Simulation summary

Formula; Space group; Case; Theory; Result
MgMoN2 (magnesium molybdenum nitride); P63/mmc; (10-10) plane strained biaxially by -1.5%; AM05; "E_strain 7.936 meV atom⁻¹; mean in-plane normal stress in the tension-positive convention -9.053 GPa"
BaIrRhO6; P312; +1% uniaxial strain along [0001], other dimensions held; SevenNet-0 (machine-learned potential); "E_strain 0.448 meV atom⁻¹; uniaxial stress (+ tensile, − compressive) 0.939 GPa"
scheelite-type calcium molybdate; -; (001) plane strained biaxially by +1%; optB86b-vdW+U; "E_strain 1.167 meV atom⁻¹; mean in-plane normal stress in the tension-positive convention 1.664 GPa"
YAlN2 (yttrium aluminum nitride); P3m1; +1.5% axial strain in the [1-100] direction; PET-OMat-S (machine-learned potential); "E_strain 1.108 meV atom⁻¹; uniaxial stress (+ tensile, − compressive) 1.617 GPa"
Heusler MnFe2Si; -; +1.5% axial strain in the [001] direction; PET-OMat-S (machine-learned potential); "E_strain 1.635 meV atom⁻¹; uniaxial stress (+ tensile, − compressive) 3.170 GPa"
alumina; R3m; (0001) plane strained biaxially by +3%; rigid-ion Morse (force field); "E_strain 24.14 meV atom⁻¹; mean in-plane normal stress in the tension-positive convention 13.83 GPa"
ordered CaSe0.25Te0.75; Cmmm; +1.5% axial strain in the [010] direction; DFT-PBEsol; "E_strain 1.846 meV atom⁻¹; uniaxial stress (+ tensile, − compressive) 1.292 GPa"
orthorhombic perovskite lanthanum gallate; -; sheared by +4.5% between the [001] and [010] axes; PET-MAD-S 1.6 (machine-learned potential); "E_strain 7.181 meV atom⁻¹; shear stress σs 4.324 GPa"
Na3InI2Cl4; P-1; +3% biaxial strain in the (001) plane, other dimensions held; DFT-PBEsol; "E_strain 5.916 meV atom⁻¹; mean in-plane normal stress in the tension-positive convention 0.991 GPa"
chalcopyrite CuBSe2; I-42d; -1.5% uniaxial strain along [110]; DFT-PBEsol; "E_strain 1.771 meV atom⁻¹; uniaxial stress (+ tensile, − compressive) -2.307 GPa"
BaTeSe2; P4mm; (001) plane strained biaxially by +1%; WC; "E_strain 2.876 meV atom⁻¹; mean in-plane normal stress in the tension-positive convention 1.426 GPa"
Al5C3N; P63mc; -1% axial strain in the [11-20] direction; DFT-r2SCAN; "E_strain 1.111 meV atom⁻¹; uniaxial stress (+ tensile, − compressive) -3.173 GPa"
BaCa2SeO6; R-3; (0001) plane strained biaxially by +1%; DFT-r2SCAN; "E_strain 2.112 meV atom⁻¹; mean in-plane normal stress in the tension-positive convention 2.339 GPa"
Ge2Si; Imm2; -4.5% axial strain in the [001] direction; DFT-PBEsol; "E_strain 13.64 meV atom⁻¹; uniaxial stress (+ tensile, − compressive) -4.232 GPa"
2H-CuAlO2; P63/mmc; -1.5% uniaxial strain along [1-100]; PET-OMAD-S (machine-learned potential); "E_strain 1.876 meV atom⁻¹; uniaxial stress (+ tensile, − compressive) -4.067 GPa"
CuBiOTe; P4/nmm; -1.5% axial strain in the [100] direction; DFT-HSE06; "E_strain 1.522 meV atom⁻¹; uniaxial stress (+ tensile, − compressive) -1.675 GPa"